{"formula": "antipolar o-ZrO2 (210) film (Pbca, freestanding, 8 cation layers thick)", "case": "orientation given in the axes of a 10.1 × 5.3 × 5.1 Å cell, both faces clean", "xc": "one-shot HSE06 on r2SCAN+rVV10 orbitals and geometries", "remark": "not checked against measurements; the k-mesh can miss a band edge", "E_vac − E_CBM(bulk) averaged over both faces [eV]": 1.43}
{"formula": "α-quartz SiO2", "sg": "P3_221, trigonal", "case": "complex formed by carbon on the silicon site and a lithium interstitial defect, charge -1, C1 symmetry, local vibrational mode: the highest of 3, mainly a stretch of O-C", "xc": "RPBE at r2SCAN's lattice", "remark": "its lab check passed, but had no case like this", "ν_harm [cm-1]": 1252}
{"formula": "Mg-doped wurtzite Al0.75Sc0.25N with 18.8% cation substitution and compensating N vacancies on 6.25% of N sites", "case": "0 GPa, Al27Sc12Mg9N45 quasirandom supercell, single configuration, one polar domain", "xc": "DFT-r2SCAN", "remark": "not checked against measurements", "elastic modulus C11 [GPa]": 253, "elastic modulus C12 [GPa]": 127, "elastic modulus C13 [GPa]": 108, "elastic modulus C33 [GPa]": 99, "elastic modulus C44 [GPa]": 93}
{"formula": "amorphous Si28B6P4O75 (BPSG, 3 B : 2 P : 14 Si)", "case": "reaction P=O + NH3 → P(NH2)-OH of one molecule with one P=O bond, at one 1.45 Å bond picked for a low transition state, with the attacked P bonded to O at 1.45, O at 1.56, O at 1.57 and O at 1.58 Å, and the double bond's O to P at 1.45 Å, the 2nd of 2 such, at the transition state", "xc": "r2SCAN+rVV10", "remark": "the glass is a bond-switching model", "Bader charge on P at the site of attack [e]": 3.70, "q_Bader(double-bond O) [e]": -1.40, "q_Bader(N of the molecule) [e]": -1.41, "q_Bader(transferred H) [e]": 0.57}
{"formula": "aluminum adatom on molybdenum (100)", "xc": "transition-state theory on RPBE with PBEsol's prefactor", "remark": "the same calculation in r2SCAN+rVV10 missed its lab check on barriers", "adatom hop rate per path along the easy diffusion direction at 25 °C [s⁻¹]": 1.4e-08, "adatom hop rate per path along the easy diffusion direction at 100 °C [s⁻¹]": 0.00019, "adatom hop rate per path along the easy diffusion direction at 250 °C [s⁻¹]": 11, "adatom hop rate per path along the easy diffusion direction at 400 °C [s⁻¹]": 4500}
{"formula": "amorphous InGaZnO4 (a-InGaZnO4)", "case": "O atom (bonded to 1 Ga and 2 Zn; 2.68 Å from the defect) at an O vacancy holding one H (charge -1; as H on metal; the missing O was bonded to 1 Ga and 2 Zn; nearest metals Zn at 1.9 Å, Ga at 2.0 Å, Zn at 2.1 Å, Ga at 2.6 Å and Zn at 2.9 Å)", "xc": "DFT-r2SCAN", "remark": "not checked against measurements; a learned potential made the glass; metals trap two of the electrons, and in HSE06 such forms are almost never as stable as charge +1; includes a lasting rearrangement of the glass; without the cell's charged background, about 0.2 eV higher per unit of positive charge; with the core hole its sign may differ", "O 1s binding energy shift in the initial-state approximation, relative to the O mean in the pristine film [eV]": -0.34, "initial-state O 1s core-level binding energy shift relative to the same atom in the defect-free structure [eV]": 0.07}
{"formula": "Ta(NH2)F3(a) + H(a) → Ta(NH2)F2(a) + HF(a) on an ε-TaN(10-11) slab terminated by N atoms", "xc": "harmonic transition-state theory on optB88-vdW//rev-vdW-DF2", "remark": "the same calculation in rev-vdW-DF2 missed its lab check on barriers; freeing the products takes more than this barrier; a reactant or product has no intact minimum", "common logarithm of the rate constant of the forward reaction in s⁻¹ per site, at 200 °C and unit coverages": -16.4, "common logarithm of the rate constant of the forward reaction in s⁻¹ per site, at 300 °C and unit coverages": -11.2, "common logarithm of the rate constant of the forward reaction in s⁻¹ per site, at 400 °C and unit coverages": -7.5}
{"formula": "gas-phase ion-pair formation e⁻ + GaMe3(NCMe) → GaMe2(NCMe)⁺ + CH3⁻ + e⁻", "case": "NCMe: acetonitrile", "xc": "B2GP-PLYP-D3(BJ)//ωB97X-D3(BJ)", "remark": "not checked against measurements", "thermodynamic energy threshold E_thr at 0 K [eV]": 7.94}